Calculated properties

r2SCAN run on In2AlGaAs3Sb (space group Pm), neutral In-on-Sb antisite, 32-atom cell finished: mean outward displacement of first-shell atoms from the defect site = -0.026 Å, max. displacement of host atoms = 0.437 Å
PBEsol run on trigonal ordered Sn₀.₂Si₀.₈C (space group No. 156), v_Si[0] (site 1 of 4), 30-atom cell finished: mean outward displacement of first-shell atoms from the defect site = 0.328 Å, max. displacement of host atoms = 0.381 Å
PBEsol run on hexagonal CuIr (space group No. 187), v_Ir[0], 36-atom cell finished: mean outward displacement of first-shell atoms from the defect site = -0.022 Å, max. displacement of host atoms = 0.059 Å
r2SCAN run on trigonal ZnCd₅S₆ (space group No. 156), v_S[0] (site 3 of 6), 48-atom cell finished: mean outward displacement of first-shell atoms from the defect site = -0.275 Å, max. displacement of host atoms = 0.471 Å
r2SCAN run on hexagonal Rh₆LuLaB₄ (space group No. 191), v_B[0] (site 2 of 2), 36-atom cell finished: mean outward displacement of first-shell atoms from the defect site = 0.114 Å, max. displacement of host atoms = 0.135 Å
r2SCAN run on rhombohedral bismuth iron oxide (space group No. 161), Bi_Fe[0], 30-atom cell finished: mean outward displacement of first-shell atoms from the defect site = 0.240 Å, max. displacement of host atoms = 0.301 Å
PBE run on Ti4C3N (space group R-3m), neutral Ti vacancy (next to 6 C), 32-atom cell finished: mean outward displacement of first-shell atoms from the defect site = 0.053 Å, max. displacement of host atoms = 0.055 Å
PBE run on Mg3ZnO4 (space group R-3m), neutral O vacancy (next to 3 Mg and 3 Zn), 32-atom cell finished: mean outward displacement of first-shell atoms from the defect site = -0.037 Å, max. displacement of host atoms = 0.133 Å
PBEsol run on triclinic cobalt diarsenide (CoAs₂) (space group No. 2), v_Co[0], 36-atom cell finished: mean outward displacement of first-shell atoms from the defect site = -0.042 Å, max. displacement of host atoms = 0.166 Å
PBEsol run on Sr3CuFe2O6 (space group P4/mmm), neutral O vacancy (next to 2 Fe), 48-atom cell finished: mean outward displacement of first-shell atoms from the defect site = 0.035 Å, max. displacement of host atoms = 0.097 Å
r2SCAN run on α-cadmium diphosphide, v_Cd[0], 24-atom cell finished: mean outward displacement of first-shell atoms from the defect site = -0.058 Å, max. displacement of host atoms = 0.176 Å
r2SCAN run on trigonal Zn₂Cd₃MgO₆ (space group No. 156), v_Cd[0] (site 3 of 3), 36-atom cell finished: mean outward displacement of first-shell atoms from the defect site = 0.048 Å, max. displacement of host atoms = 0.099 Å
PBEsol run on rhombohedral Sr₂BN₂Br (space group No. 166), v_N[0], 24-atom cell finished: mean outward displacement of first-shell atoms from the defect site = -0.162 Å, max. displacement of host atoms = 0.180 Å
PBEsol run on monoclinic GaInCu₂O₄ (space group No. 10), v_O[0] (next to 1 Cu, 1 Ga and 2 In), 32-atom cell finished: mean outward displacement of first-shell atoms from the defect site = -0.150 Å, max. displacement of host atoms = 0.459 Å
PBE+D3(BJ) run on Hf2ZrSe6 (space group P-3m1), neutral Hf-on-Zr antisite, 36-atom cell finished: mean outward displacement of first-shell atoms from the defect site = -0.012 Å, max. displacement of host atoms = 0.013 Å
r2SCAN run on trigonal NbTaN (space group No. 157), v_Nb[0], 27-atom cell finished: mean outward displacement of first-shell atoms from the defect site = 0.056 Å, max. displacement of host atoms = 0.144 Å
r2SCAN run on Al4N3P (space group P-43m), neutral N-on-P antisite, 64-atom cell finished: mean outward displacement of first-shell atoms from the defect site = -0.270 Å, max. displacement of host atoms = 0.270 Å
r2SCAN run on rhombohedral Ge₄Si₃C (space group No. 160), v_Ge[0] (site 4 of 4), 32-atom cell finished: mean outward displacement of first-shell atoms from the defect site = -0.181 Å, max. displacement of host atoms = 0.197 Å
r2SCAN run on trigonal HfSiC₂ (space group No. 156), v_C[0] (next to 1 Hf and 3 Si), 32-atom cell finished: mean outward displacement of first-shell atoms from the defect site = -0.003 Å, max. displacement of host atoms = 0.260 Å
PBE run on tetragonal Co₂Cu₂AsSb (space group No. 99), v_As[0], 24-atom cell finished: mean outward displacement of first-shell atoms from the defect site = -0.046 Å, max. displacement of host atoms = 0.209 Å
PBE run on orthorhombic ordered Ta₀.₂₅Nb₀.₇₅Sb (space group No. 25), v_Ta[0], 32-atom cell finished: mean outward displacement of first-shell atoms from the defect site = -0.109 Å, max. displacement of host atoms = 0.132 Å
PBEsol run on Pb2HfZrO6 (space group R3m), neutral Pb vacancy (site 1 of 2), 30-atom cell finished: mean outward displacement of first-shell atoms from the defect site = 0.172 Å, max. displacement of host atoms = 0.173 Å
r2SCAN run on half-Heusler SnPtTi (space group No. 216), v_Sn[0], 24-atom cell finished: mean outward displacement of first-shell atoms from the defect site = 0.006 Å, max. displacement of host atoms = 0.025 Å
PBE run on orthorhombic TaSi₃C₃Sn (space group No. 25), v_Sn[0], 32-atom cell finished: mean outward displacement of first-shell atoms from the defect site = -0.011 Å, max. displacement of host atoms = 0.163 Å
r2SCAN run on orthorhombic Mo₂WTa₃ (space group No. 38), v_Ta[0] (next to 4 Mo, 8 Ta and 2 W), 24-atom cell (remark: doubtful: the result may have an error that comes from the set-up or the analysis) finished: mean outward displacement of first-shell atoms from the defect site = -0.030 Å
r2SCAN run on orthorhombic ordered Ga₀.₄Al₀.₆Sb (space group No. 44), Al_Sb[0] (next to 4 Al), 30-atom cell finished: mean outward displacement of first-shell atoms from the defect site = -0.095 Å, max. displacement of host atoms = 0.116 Å
r2SCAN run on triclinic Ti₂ZrHf₃N₆ (space group No. 2), v_N[0] (next to 3 Hf, 1 Ti and 2 Zr), 24-atom cell finished: mean outward displacement of first-shell atoms from the defect site = 0.026 Å, max. displacement of host atoms = 0.082 Å
PBE run on rhombohedral ordered Sn₀.₅Ge₀.₂₅Si₀.₂₅ (space group No. 160), Si_Sn[0] (next to 1 Si and 3 Sn), 28-atom cell finished: mean outward displacement of first-shell atoms from the defect site = -0.188 Å, max. displacement of host atoms = 0.203 Å
PBE run on alpha-trigermanium tetranitride, v_N[0] (site 3 of 4), 28-atom cell finished: mean outward displacement of first-shell atoms from the defect site = -0.084 Å, max. displacement of host atoms = 0.088 Å
PBE+D3(BJ) run on trigonal ZrPCl (space group No. 156), v_Cl[0], under +0.8% of biaxial strain in the (0001) plane, 27-atom cell finished: mean outward displacement of first-shell atoms from the defect site = 0.095 Å, max. displacement of host atoms = 0.114 Å
PBE run on rhombohedral KH₃F₄ (space group No. 167), v_F[0] (next to 1 H), 32-atom cell finished: mean outward displacement of first-shell atoms from the defect site = -0.769 Å, max. displacement of host atoms = 0.769 Å
PBEsol run on SnSiO4 (space group Cmmm), neutral Sn-on-Si antisite, under +0.8% of biaxial strain in the (001) plane ({001} on the underlying tetragonal axes), 24-atom cell finished: mean outward displacement of first-shell atoms from the defect site = 0.183 Å, max. displacement of host atoms = 0.216 Å